{"formula": "rock salt ZnO with Ca on 16.7% of the cation sites", "case": "stress-free, one quasi-random Zn40Ca8O48 cell", "xc": "HSE06 on r2SCAN+rVV10 geometries", "remark": "this method missed its lab check", "calculated band gap E_g (counting any defect levels) [eV]": 3.20}
{"formula": "bare monoclinic ZrO2(-111)", "case": "reaction Ti(OiPr)4 → Ti(OiPr)3* + OiPr* (dissociative adsorption), 1.33 nm² cell", "xc": "r2SCAN+rVV10", "remark": "this method missed its lab check on barriers; a higher saddle may lie on the way; the saddle covers only a later part of the step", "forward barrier from the adsorbed state [eV]": 0.55, "TS energy relative to isolated reactants [eV]": -3.30}
{"formula": "wurtzite AlN with B on 4.17% of the cation sites and Y on 4.17% of the cation sites", "case": "stress-free, one quasi-random Al44B2Y2N48 cell, uniform polarization reversal through the layered hexagonal structure", "xc": "DFT-LDA", "remark": "not checked against measurements", "polarization switching barrier [meV per formula unit]": 226.2, "energy offset of the reversed-polarization state from the starting state, without dopant migration [meV per formula unit]": -4.0}
{"formula": "the reaction Ta(CH3)2Cl2* → Ta(CH3)Cl2* + CH3* on N-terminated ε-TaN(10-11)", "xc": "rev-vdW-DF2", "remark": "this method puts whole depositions too far uphill", "energy change of the surface reaction, each species adsorbed on its own [eV]": -0.59}
{"formula": "clean (-111)-oriented monoclinic HfO2 surface", "case": "surface Hf atom (bonded to 6 O, and to N of the adsorbate; 1.3 Å below the adsorbate-free surface's top heavy atom; one of 3 alike) beside the adsorbed product of the step ZrCp(NMe2)3 → Zr(C5H5)(NMe2)2* + NMe2*, adsorbed at an areal density of 0.76/nm²", "xc": "r2SCAN on r2SCAN+rVV10 geometries", "remark": "the product may have lower forms", "atoms-in-molecules (AIM) charge on Hf in the ground state [e]": 2.60, "Bader charge of Hf with the core hole (hole charge included) [e]": 2.71, "range of initial-state Hf 4f7/2 core-level shifts among like atoms (max − min) [eV]": 0.40}
{"formula": "In-Zn-O in the amorphous phase (In:Zn at. ratio 2:1)", "case": "In atom (bonded to 6 O; 3.96 Å from the defect) at an O vacancy holding one H (charge -1; as H on metal; the missing O was bonded to 2 In and 2 Zn; nearest metals Zn at 2.1 Å, Zn at 2.2 Å, In at 2.5 Å, In at 2.5 Å and In at 3.2 Å)", "xc": "DFT (r2SCAN)", "remark": "not checked against measurements; a learned potential made the glass; the structure isn't a minimum in HSE06; it may ionize in a larger cell; metals trap two of the electrons, and in HSE06 such forms are almost never as stable as charge +1; includes a lasting rearrangement of the glass; without the cell's charged background, about 0.2 eV higher per unit of positive charge; with the core hole its sign may differ", "initial-state contribution to the In 1s binding energy shift from the average over In atoms in the defect-free film [eV]": -0.19, "initial-state ΔBE(In 1s) vs. the same atom without the defect [eV]": -0.13}
{"formula": "amorphous InGaZnO_x (In/Ga/Zn molar ratio 1/3/6)", "case": "O atom (bonded to 1 In, 1 Ga and 2 Zn; 2.34 Å from the defect) at an O vacancy holding one H (charge +1; as H on metal; the missing O was bonded to 1 Ga and 3 Zn; nearest metals Zn at 1.6 Å, Ga at 2.3 Å, Zn at 2.5 Å, Ga at 3.0 Å and Zn at 3.2 Å)", "xc": "DFT (r2SCAN)", "remark": "not checked against measurements; a learned potential made the glass; without the cell's charged background, about 0.2 eV higher per unit of positive charge; with the core hole its sign may differ", "initial-state contribution to the O 1s binding energy shift from the average over O atoms in the defect-free film [eV]": 0.67, "initial-state ΔBE(O 1s) vs. the same atom without the defect [eV]": 0.51}
{"formula": "hydroxylated α-cristobalite SiO2(101) (single silanols, 4.9 OH/nm²)", "case": "band of the bend of OH bonded to Si (mixed with the Si-O stretch of OH bonded to Si; motion of the slab's own bonds; one mode per cell) at the reacting site before the step O-H* + SiH3(NiPr2) → O-SiH3* + HNiPr2, A_cell = 1.6 nm²", "xc": "r2SCAN+rVV10", "remark": "such values missed their lab check in r2SCAN+rVV10", "harmonic vibrational wavenumber ν̃ [1/cm]": 983}
{"formula": "[HfF4(H2O)4]⁰(aq)", "case": "spin singlet, dodecahedral coordination", "xc": "B3LYP-D4/C-PCM with no outer waters", "d(O–H) of the most positively charged hydrogen [Å]": 0.971, "vibrational ZPE [kJ mol⁻¹]": 278.4, "CN(Hf)": 8}
{"formula": "gas-phase reaction Ti(OMe)3(OtBu) → Ti(OMe)3 + OtBu", "xc": "a collision-limit estimate on r2SCAN-D4//PBE0-D3(BJ)", "remark": "not checked against measurements", "log10 of the upper-bound first-order rate constant (s⁻¹) in the high-pressure limit at 200 °C": -24.7, "log10 of the upper-bound first-order rate constant (s⁻¹) in the high-pressure limit at 300 °C": -16.8, "log10 of the upper-bound first-order rate constant (s⁻¹) in the high-pressure limit at 400 °C": -11.3}
{"formula": "4H-CSi", "case": "Cd on the Si site, 4H polytype, charge 0, spin 1, on the hexagonal site of Si, about Cs symmetry, nucleus: Si with 4 C at 1.85 to 1.89 Å, 1.85 Å from the atom with the most spin, mean of 2 alike", "xc": "DD-PBE0 on HSE06 geometries", "spin density integrated over the atom's Voronoi cell [electrons]": 0.010}
{"formula": "a Ga vacancy with added 2 H near the interface of Al2SiO5 on GaN(0001)", "case": "3.5 Å into the GaN from interface 1, the Ga face, (0001), of GaN against Al2SiO5", "xc": "HISS", "remark": "one site in one model; a metastable level in HSE06; includes a wider rearrangement of the stack; an unsure charge correction; the same calculation in HSE06 missed its lab check", "(+3/+2) charge transition level above the VBM of GaN [eV]": 2.14}
{"formula": "amorphous InGaZnO_x (In/Ga/Zn molar ratio 1/1/2)", "case": "In atom (bonded to 6 O; 3.81 Å from the defect) at an O vacancy (charge +2; the missing O was bonded to 2 In and 2 Zn; nearest metals Zn at 2.3 Å, In at 2.3 Å, In at 2.4 Å, Zn at 2.9 Å and Zn at 3.2 Å)", "xc": "DFT (r2SCAN)", "remark": "such values missed their lab check, which had only other elements; a learned potential made the glass; includes a lasting rearrangement of the glass; the sign means little, as η is near 1", "¹¹⁵In nuclear quadrupole coupling constant (C_Q) [MHz]": 148, "electric-field-gradient (EFG) asymmetry η": 0.93}
{"formula": "Mo segregated to the Ir(111)/Ru(0001) coherent interface", "case": "one solute per 0.77 nm² of interface, lattice-matched at 1:1 surface cells with a 0° twist, mismatch strain of 0.5% and 0.5% taken up by Ru", "xc": "RPBE", "remark": "the same calculation in r2SCAN missed its lab check; an idealized interface, with no sites tried inside the Ru; the conductor would break within itself first", "Rice-Wang ΔW_sep per solute, solute retained on the cleaved Ir surface (< 0 embrittling) [eV]": -0.45}
{"formula": "S-adsorbed Mo(211) (θ = 4.1 S/nm², initially adsorbate-free surface)", "case": "reaction S(g) → S(surface), A = 0.97 nm² per surface cell", "xc": "rev-vdW-DF2//r2SCAN+rVV10", "remark": "r2SCAN+rVV10 missed its lab check; r2SCAN+rVV10's magnetism here may be an artefact", "average reaction energy from zero to this coverage [eV]": -6.10}
{"formula": "reaction O2* → 2 O* on Ru(10-15) precovered with 2.2 tmm per nm²", "case": "1.35 nm² cell, tmm: trimethylenemethane", "xc": "harmonic transition-state theory on rev-vdW-DF2", "remark": "this method missed its lab check on clean surfaces' barriers; the layer rearranges into a lower form than its reference; an adsorbed state may be short-lived; it may split as it lands; counts from the reactant's rearranged layer; the search may have missed a lower arrangement of the layer; no saddle was found on the path", "decadic logarithm of the forward rate coefficient in s⁻¹ at 200 °C": 13.0, "decadic logarithm of the forward rate coefficient in s⁻¹ at 300 °C": 13.0, "decadic logarithm of the forward rate coefficient in s⁻¹ at 400 °C": 13.1}
{"formula": "rhombohedral AlLaO3", "sg": "R-3c, No. 167", "case": "pair made of interstitial H and Ca on the La site, lowest-energy configuration for each charge state", "xc": "hybrid DFT (HSE06)", "remark": "rough, as the host's stress is far from linear; the supercell may bias an open shell's anisotropy; not checked against measurements", "lowest eigenvalue of the elastic dipole tensor in charge state +1, with the Fermi level at the VBM (positive for lattice expansion) [eV]": -1.6, "intermediate principal value of the force dipole tensor (elastic dipole, positive for dilation of the crystal) in the +1 charge state, E_F at the valence band top [eV]": 1.6, "largest eigenvalue of the defect force-dipole tensor at charge +1, with the Fermi level at the valence band edge (positive when the defect expands the lattice) [eV]": 7.5}
{"formula": "cubic Ir", "sg": "Fm-3m, No. 225", "case": "randomly distributed Rh_Ir substitutional defects, 5.8 for every 100 atomic sites of the perfect crystal", "xc": "DFT (PBEsol)", "typical d_NN(Rh–Rh) [Å]": 3.45, "typical separation of Rh from its nearest Ir neighbour [Å]": 2.70, "typical d_NN(Ir–Ir) [Å]": 2.70}
{"formula": "a-Si2N2O slab carrying 1.7 NH2, 3.4 OH and 3.4 NH per nm² of surface", "case": "etch step (*NH)2(*O)SiF + HF(g) + NH3(g) → (*NH)(*O)SiF2 + *NH2 + NH3(g) (HF breaking the Si-N back bond, with NH3 as the proton's relay), Si–F = 1.59 Å, Si–O = 1.64 Å and Si–N = 1.69/1.71 Å at the reacting Si before scission of its 1.71 Å bond, 1.18 nm² supercell", "xc": "HSE06-D3(BJ)//r2SCAN+rVV10", "remark": "r2SCAN+rVV10 missed its lab check on barriers; a higher saddle may lie on the way; a proton is already shared or passed in the adsorbed state; its edge-sharing tetrahedra may be unusually reactive; one patch of a glass that a learned potential made; one site of one small amorphous model; the surface is metastable, as it has a lower form", "forward barrier from the adsorbed state [eV]": 0.72}
{"formula": "subsurface interstitial H under the stepped Rh(211) surface", "case": "the most weakly bound atom of an adsorbed layer of 15.5 H atoms/nm² (11 per cell), with the others left on the surface, most stable site up to 2.15 Å deep", "xc": "r2SCAN+rVV10 on rescaled rev-vdW-DF2 geometries", "remark": "the same calculation in rev-vdW-DF2 missed its lab check on pure metals; the slab may have a lower magnetic state", "energy referenced to hydrogen adsorbed on the surface [eV]": 0.61}
{"formula": "(2×1) reconstruction of clean Si(001)", "case": "band of the antisymmetric Ge-H stretch of GeH2 bonded to Ge and Si (one mode per cell) at the reacting site after the step Ge2H6(g) → Ge2H5* + H* (at neighbouring atoms of two dimers in one row (bare Si and bare Si)), A_cell = 2.4 nm²", "xc": "DFT (PBEsol)", "remark": "not checked against measurements; the product may have lower forms", "surface-normal component of the infrared intensity per cell [km/mol]": 0.8}
{"formula": "In-Zn-O in the amorphous phase (In:Zn at. ratio 1:5)", "case": "O atom (neighbours Zn at 1.97 Å (which has 4 O), Zn at 1.98 Å (4 O), Zn at 2.00 Å (3 O), In at 2.14 Å (5 O); 3.66 Å from the defect) at an O vacancy (charge 0; the missing O was bonded to 1 In and 3 Zn; nearest metals Zn at 1.6 Å, Zn at 1.7 Å, In at 2.2 Å, Zn at 2.6 Å and Zn at 3.1 Å), 1 eV broadening applied, energy calibrant: measured ZnO peak", "xc": "r2SCAN with half a core hole", "remark": "such values missed their lab check; a learned potential made the glass", "oxygen K-edge photoabsorption onset (defined by σ reaching 0.25 Mb) [eV]": 531.27, "centre of gravity of the oxygen K-edge X-ray absorption spectrum over 528–548 eV [eV]": 538.98, "energy of the 1st of 4 peaks in the oxygen K-edge X-ray absorption spectrum [eV]": 532.4, "O K-edge XAS peak position (peak 2 of 4) [eV]": 536.3, "photon energy at the 3rd of 4 O K-edge absorption maxima [eV]": 539.4, "O K-edge XAS peak position (4th of 4 peaks) [eV]": 544.7}
{"formula": "diamond-cubic Ge", "case": "pair made of a substitutional S impurity and a substitutional Ga impurity, M_tot = 0 μ_B at q = +1, M_tot = 1 μ_B at q = 0", "xc": "DD-r2SCAN", "remark": "depends on the cell's size; such values missed their lab check", "vertical emission energy for radiative electron capture at charge state +1 [eV]": 0.19, "E_abs for electron photoemission to the conduction band from q = 0 (vertical) [eV]": 0.26, "vertical PL energy, valence band hole captured by the defect at q = 0 [eV]": 0.45, "E_opt (vertical), hole photoionization to the valence band from charge +1 [eV]": 0.51}
{"formula": "wurtzite GaN", "sg": "P63mc", "case": "Fe on Ga's site next to interstitial Li, charge 0, spin 2, about Cs symmetry, nucleus: Ga with 4 N at 1.91 to 1.96 Å, 3.06 Å from the atom with the most spin, mean of 2 alike", "xc": "r2SCAN on HSE06 geometries", "nuclear quadrupole coupling constant (NQCC) of gallium-69 [MHz]": -7.32, "spin density integrated over the atom's Voronoi cell [electrons]": 0.010}
{"formula": "bare Cu2O(111)", "case": "C atom (bonded to O and Mo; one of 4 alike) of intact adsorbed Mo(CO)6, coverage 0.81 per nm²", "xc": "r2SCAN on r2SCAN+rVV10 geometries", "remark": "another termination may be more stable; the surface is metastable, as it has a lower form; partly dissociated, with a bond stretched by over 18%; includes a rearrangement of the slab; a bond of the surface opens", "atoms-in-molecules (AIM) charge on C in the ground state [e]": 0.88, "range of initial-state C 1s core-level shifts among like atoms (max − min) [eV]": 0.26}
{"formula": "Ga-Zn-O in the amorphous phase (Ga:Zn at. ratio 1:5)", "case": "O atom (bonded to 4 Zn; 3.53 Å from the defect) at an O vacancy holding two H (charge +2; as one H on metal and a hydroxyl; the missing O was bonded to 1 Ga and 3 Zn; nearest metals Ga at 1.8 Å, Zn at 1.9 Å, Zn at 2.5 Å, Ga at 3.2 Å and Zn at 3.2 Å)", "xc": "HSE06 on r2SCAN geometries", "remark": "such values missed their lab check; a learned potential made the glass", "¹⁷O NMR quadrupolar coupling parameter C_Q [MHz]": 2.29}
{"formula": "Si3H8(ads) on NbSi2(10-12) (Si-term., 7.8 CH3/nm² preadsorbed)", "case": "lateral cell area: 1.53 nm²", "xc": "rev-vdW-DF2", "remark": "this method missed its lab check on clean surfaces; the surface itself rearranges; it may split as it lands; may include a further rebuilding of the surface", "adsorption energy, with more negative values meaning stronger binding [eV]": -0.41}
{"formula": "inward diffusion of P at hexagonal MoSi2(10-11) terminated by Si", "case": "P areal density 1.4 nm⁻², initial state: most stable surface site, final state: most stable subsurface site no deeper than 2.15 Å", "xc": "BEEF-vdW on rescaled rev-vdW-DF2 geometries", "remark": "not checked against measurements; the saddle leads to a state with a displaced host atom", "E_a (overall, without ZPE) [eV]": 4.61}
{"formula": "gaseous Y(OAc)3", "case": "name: tris(acetato)yttrium", "xc": "r2SCAN-D4//ωB97X-D3(BJ)", "remark": "not checked against measurements; this method's vertical and adiabatic electronic energies are in an impossible order, so at least one is poor", "vertical ionisation energy (VIE) [eV]": 9.33, "AIE [eV]": 9.43}
{"formula": "α-Al2O3", "sg": "R-3c, No. 167", "case": "C on the O site, M_tot = 1 μ_B at q = +1, M_tot = 2 μ_B at q = 0", "xc": "HISS", "remark": "one charge is never the lowest (negative U); a lower electronic state was found; one vibration describes it poorly; such values missed their lab check", "Huang–Rhys factor in charge state +1, starting from the geometry of charge state 0": 23, "effective mode energy in charge state +1, one-dimensional +1/0 configuration coordinate [meV]": 82, "Huang–Rhys factor in charge state 0, starting from the geometry of charge state +1": 97, "effective mode energy in charge state 0, one-dimensional +1/0 configuration coordinate [meV]": 55}
{"formula": "Sr-Hf co-doped wurtzite AlN with 12.5% Sr and 12.5% Hf on the cation sites", "case": "fully relaxed, single Al36Sr6Hf6N48 SQS", "xc": "hybrid DFT (HSE06)", "remark": "not checked against measurements", "a-axis lattice constant [Å]": 3.275, "lattice parameter c [Å]": 5.159}
{"formula": "cubic RuSi", "sg": "Pm-3m, No. 221", "case": "Li in solid solution, chemical potentials bounded by the elemental phases or spontaneous vacancy formation, competing compounds not considered", "xc": "optB86b-vdW on r2SCAN geometries", "remark": "the same calculation in r2SCAN missed its lab check; may not be converged with the cell's size; this route is in doubt", "equilibrium activation energy for diffusion by the Si vacancy mechanism, relative to its most stable site (Ru-rich limit) [eV]": 2.49, "Q (V_Si mechanism, equilibrium, Si-rich, from the most stable site) [eV]": 3.09}